Compound, System, Functional, Remark, Al 2p3/2 BE shift from the substrate signal [eV]
bare amorphous Al2O3, "surface Al atom (bonded to 3 O, and to Cl of the adsorbate; 0.2 Å below the adsorbate-free surface's top heavy atom) beside reacted ZrCl4 (split into Cl3Zr (on Al and O) and Cl (on Al)), coverage 0.90 per nm²", PBEsol ΔSCF on r²SCAN+rVV10 geometries, "its lab check passed, but had no case like this; one small patch, and a learned potential made the glass; other products may be lower", 0.50